Computed values

1. freestanding Hf0.5Zr0.5O2 membrane with (011) faces and 12 cation layers, derived from the antipolar orthorhombic Pbca polymorph, indexed with a = 10.0 Å, b = 5.2 Å, c = 5.1 Å, alternating Hf/Zr layers, no adsorbates: LDA on r²SCAN+rVV10 geometries (remark: not checked against measurements) surface energy (mean of both faces) 1.98 J/m², energy relative to the bulk monoclinic (P21/c) phase 402.3 meV per cation, energy of the crystal that it was cut from relative to the bulk monoclinic (P21/c) phase 26.8 meV per cation, magnitude of the difference between its faces' vacuum levels 0.11 eV